First-principles data

LaZnSi (P6₃/mmc, #194) by hybrid DFT (HSE06) → density of states within about 0.2 eV of the Fermi level 0.535 states/eV per atom, shear modulus (Hill average) 62.46 GPa, Young's modulus (Hill average) 148.6 GPa, elastic constant C11 179.6 GPa, elastic constant C12 40.37 GPa, elastic constant C13 40.80 GPa